First-principles data

Mg(NO3)2·2H2O (P21/c), (100) surface, ending in O over H | r2SCAN+rVV10 | cleavage energy 30.8 meV/Å² | tensile surface stress averaged over directions -0.4 N/m
In2SrSe4 (Fddd), self-trapped hole | r2SCAN+rVV10 (remark: no self-trapped carrier was found) | trapping energy 0.00 eV
ScCuBaS3 (Cmcm), fluorine at the sulfur position, 4c site (0, 0.94, 0.25), most favorable growth conditions for this defect | r2SCAN with HSE06 band edges | formation energy with Fermi level in mid gap 1.21 eV
In2RuLi (Fm-3m), (111) facet, outermost layer Li, subsurface In | r2SCAN | work function 2.88 eV
chalcopyrite InAlAs2 (I-42d), interstitial Al | r2SCAN+rVV10 with HSE06 band edges | zero phonon line (electron capture at charge +3) 0.95 eV | relaxation energy (electron capture at charge +3) 0.08 eV | emission peak if radiative (electron capture at charge +3) 0.87 eV | emission width at 300 K (electron capture at charge +3) 0.15 eV
MnP4 (Cc), (001) facet, outermost layer P, subsurface P and Mn, from the bulk band edges | r2SCAN | electron affinity 4.56 eV
layered perovskite In2La2BaO7, nitrogen at the oxygen position, Wyckoff site 8h, x = 0, y = 0.5, z = 0.11 | r2SCAN with HSE06 band edges (remark: further charges may be stable) | transition level above valence band (+3/+2) 1.08 eV | transition level below conduction band (+3/+2) 3.00 eV | transition level above valence band (+2/+1) 1.10 eV | transition level below conduction band (+2/+1) 2.98 eV | transition level above valence band (+1/0) 1.12 eV | transition level below conduction band (+1/0) 2.96 eV
hexagonal Y2O3 (P-3m1), (0001) facet, outermost layer O, subsurface Y | r2SCAN | surface energy 0.91 J/m2; vs measured: Y2O3 (cubic, Ia-3): mean surface energy = 1.66 J/m² (surface enthalpy)
SmSeO3Cl (Pnma), chlorine-site vacancy, μi fixed by the host's decomposition phases | r2SCAN with HSE06 band edges (remark: further charges may be stable) | formation energy with Fermi level in mid gap 1.88 eV
W3Te2Se4 (P-6m2), Te on W's site, site 1a at 0 0 0 | DD-RSH-CAM (remark: further charges may be stable) | transition level above valence band (-1/-2) 1.00 eV | transition level below conduction band (-1/-2) 0.13 eV
zincblende MgS, sulfur-site vacancy | r2SCAN with HSE06 band edges | transition level above valence band (+2/+1) 2.24 eV | transition level below conduction band (+2/+1) 2.29 eV | transition level above valence band (+1/0) 2.47 eV | transition level below conduction band (+1/0) 2.05 eV
BaSi7N10 (Pc), nitrogen-site vacancy, Wyckoff position 2a (0.22, 0.16, 0.34) | r2SCAN with HSE06 band edges (remark: further charges may be stable) | emission width at 300 K (hole capture at charge 0) 0.67 eV
Ga5Fe (I4/mcm), (001) facet, outermost layer Ga, subsurface 2 Ga and, on the other side, outermost layer 2 Ga, subsurface Fe | r2SCAN | mean surface energy 1.01 J/m² | mean tensile surface stress averaged over directions 1.4 N/m
Heusler Cu2TiIn (Fm-3m), (111) surface, ending in half a plane of In over Cu | r2SCAN | tensile surface stress averaged over directions 2.6 N/m
Sm5Tl3 (I4/mcm), (110) surface, ending in 2 Sm over Tl and, on the other side, ending in Sm2Tl2 over 2 Sm | r2SCAN | mean surface energy 1.11 J/m² | mean tensile surface stress averaged over directions 0.6 N/m
c-BN, beryllium at the boron position adjacent to sulfur at the nitrogen position | HSE06 | binding energy (positive if they attract) (Fermi level at the valence band's top) 0.78 eV | binding energy (positive if they attract) (Fermi level at mid-gap) 0.78 eV | binding energy (positive if they attract) (Fermi level at the conduction band's bottom) 0.78 eV | binding energy (positive if they attract) (between neutral defects) 6.58 eV